DFT results

compound, symmetry, method, result
Fr2Tl2Pb, C2/c, r²SCAN, Pb 6p PDOS per atom integrated over occupied states 2.8; centre of gravity of the occupied Pb 6p states with respect to the Fermi energy -1.52 eV
Ta3Rh2Pt3, No. 71, r²SCAN, Ta 5d PDOS per atom integrated over occupied states 3.9; centre of gravity of the occupied Ta 5d states with respect to the Fermi energy -2.95 eV; Rh 4d PDOS per atom integrated over occupied states 8.2; centre of gravity of the occupied Rh 4d states with respect to the Fermi energy -3.02 eV; Pt 5d PDOS per atom integrated over occupied states 8.8; centre of gravity of the occupied Pt 5d states with respect to the Fermi energy -4.25 eV